Simulation summary

| Formula | Space group | Functional | Result |
|---|---|---|---|
| AgHgPS2O2 | C2 | DFT-HSE06 | electron effective mass 0.35 electron masses |
| Pd2CuGa | P4/mmm | PET-OMat-S (machine-learned potential) | bulk modulus 148 GPa |